optB88-vdW//r2SCAN+rVV10 predicts that the reaction Ru(PhEt)(Et-chd) → Ru(PhEt)* + Et-chd (Ru(PhEt)(Et-chd) = (1-ethyl-1,4-cyclohexadiene)(ethylbenzene)ruthenium) on a-SiO₂ (F coverage: 4.1 nm⁻²) (1.45 nm² cell) (remark: r2SCAN+rVV10 missed its lab check on barriers; a higher saddle may lie on the way; a lower path may exist; a structure isn't fully relaxed; an unconfirmed saddle; one patch of a glass that a learned potential made; the slab has a lower form) has a saddle-point energy relative to the isolated reactants of 0.89 eV.

r2SCAN+rVV10 gives the reaction Hf(NMe2)4 → C8H23HfN4* + H* (by C-H scission; Hf(NMe2)4 = tetrakis(dimethylamido)hafnium) at a full inhibitor layer of butylsilane (bound by SiH3(nBu) → SiC4H10* + H2; 6.3 per nm²) on pristine Ru(0001) (1.57 nm² cell) (remark: not checked against measurements; a surface atom is drawn up, over an unknown barrier; from a constrained structure, not a true saddle; the inhibitors move aside, over an unknown barrier; the reference layer relaxed to a lower form) a saddle-point energy relative to the isolated reactants of 6.65 eV, an activation energy Ea referenced to the adsorbed state of 7.32 eV and a TS energy on the inhibited surface relative to that on the uninhibited surface, each at its best site of 10.23 eV.

r2SCAN+rVV10 predicts that the reaction [C8H17S]* + RuO4 → [C8H17S]ORuO3* at a full inhibitor layer of 1-octanethiol (bound by OctSH → C8H17S* + ½ H2; 6.1 per nm²) on pristine Cu(111) (1.48 nm² cell) (remark: not checked against measurements; from a constrained structure, not a true saddle; the top may be a constrained point on the way into the layer) has a saddle-point energy relative to the isolated reactants of 1.36 eV.

optB88-vdW//r2SCAN+rVV10 predicts that the reaction Hf(MeCp)2Me2 → Hf(MeCp)Me2* + MeCp* (Hf(MeCp)2Me2 = dimethylbis(methylcyclopentadienyl)hafnium) at a full inhibitor layer of acetic acid (bound by AcOH → C2H3O2* + ½ H2; 7.4 per nm²), less one molecule per cell, on bare W(110) (1.48 nm² cell) (remark: not checked against measurements; a surface atom is drawn up, over an unknown barrier; from a constrained structure, not a true saddle; the inhibitors move aside, over an unknown barrier) has a saddle-point energy relative to the isolated reactants of 5.97 eV.

r2SCAN+rVV10 gives the reaction Ru(EtCp)2 → Ru(EtCp)* + EtCp* (Ru(EtCp)2 = bis(ethylcyclopentadienyl)ruthenium) at a full inhibitor layer of aniline (bound by aniline → aniline*; 3.3 per nm²) on a-HfO₂ (F coverage: 6.7 nm⁻²) (1.19 nm² cell) (remark: not checked against measurements; from a constrained structure, not a true saddle; one patch of a glass that a learned potential made; the slab has a lower form) a saddle-point energy relative to the isolated reactants of 3.79 eV and an activation energy Ea referenced to the adsorbed state of 4.64 eV.

rev-vdW-DF2//r2SCAN+rVV10 predicts that the reaction MoCl5 → MoCl4* + Cl* at a full inhibitor layer of octylphosphonic acid (bound by OctPO3H2 → PC8H18O3* + ½ H2; 5.0 per nm²), less one molecule per cell, on bare TiN(100) (1.78 nm² cell) (remark: not checked against measurements; an unconfirmed saddle) has a saddle-point energy relative to the isolated reactants of -0.55 eV and a TS energy on the inhibited surface relative to that on the uninhibited surface, each at its best site of 4.28 eV.